DFT results

vdW-DF2 run on atomic O adsorbed on Ir(111), with a quarter layer of O in fcc hollows (2×2), coverage 0.98 per nm² finished: shortest bond from adsorbate O to surface Ir = 2.06 Å